Calculated properties

Compound & Space group & Method & Formation energy [eV per atom] \\
\hline
CaMg15 & P-6m2, no. 187 & r2SCAN meta-GGA & 0.01 \\
RbUO2(AsO4) & C2/c, no. 15 & r2SCAN meta-GGA & -2.43 \\
Sc4CuAgAu2 & R-3m & r2SCAN meta-GGA & -0.57 \\
Fe3CoSi4 & R3, no. 146 & r2SCAN meta-GGA & -0.34 \\
ScW2 & P6_3/mmc, no. 194 & r2SCAN meta-GGA & 0.10 \\
Sc6MgFe2 & Immm, no. 71 & r2SCAN meta-GGA & 0.01 \\
RbV2Br6 & C2/m, no. 12 & r2SCAN+U+rVV10 & -1.29 \\
La2GaGe & Amm2, no. 38 & r2SCAN meta-GGA & -0.86 \\
Cu2CoSn3S8 & R-3m, no. 166 & r2SCAN meta-GGA & -0.48 \\
TaPdSe5 & Cmcm, no. 63 & r2SCAN+rVV10 & -0.57 \\
SrNiIrB2 & I-4m2 & r2SCAN meta-GGA & -0.48 \\
Sc2Ta2C3 & C2/m, no. 12 & r2SCAN meta-GGA & -0.73 \\
MgCo2Ga3 & Cmcm & r2SCAN meta-GGA & -0.17 \\
scheelite-type NaTmMo2O8 & I-4, no. 82 & r2SCAN meta-GGA & -2.64 \\
Sc4SiTe & C2/c & r2SCAN meta-GGA & -0.71 \\
MnAuAl & P6_3/mmc, no. 194 & r2SCAN meta-GGA & -0.41 \\